Compound	Case	Method	Remark	Result
bare Ir(111)	C atom (in C11H10Co2O5; bonded to H, C and 2 Co) of the adsorbed product of the step CCTBA → CO* + C11H10Co2O5* (CCTBA dissociates at its Co-C bond), coverage 0.98 per nm²	r2SCAN ΔSCF on r2SCAN+rVV10 geometries	its lab check passed, but had no case like this; the product may have lower forms; a charge-transfer final state, so the main line may lie higher	C 1s BE (vs. EF, one-point calibration to experiment) 283.35 eV
fluorinated monoclinic HfO2(-111), with 18.3 F per nm²	C atom (bonded to O and Co; C-O 1.18 Å, C-Co 1.67 Å) of intact adsorbed CoCp(CO)2, coverage 0.76 per nm²	r2SCAN ΔSCF on r2SCAN+rVV10 geometries	its lab check passed, but had no case like this; the surface is metastable, as it has a lower form; a bond of the surface opens; less sure, as electrons probably drifted into a level that the hole pulls down	C 1s binding energy (referenced to the vacuum level of the adsorbate-free surface, calibrated to one measured line) 293.12 eV